First-principles data

PbCl2 (plumbous chloride), isolated sheet, +1% uniaxial strain along a shortest lattice vector, other dimensions held by PBE => CBM depth below vacuum 4.46 eV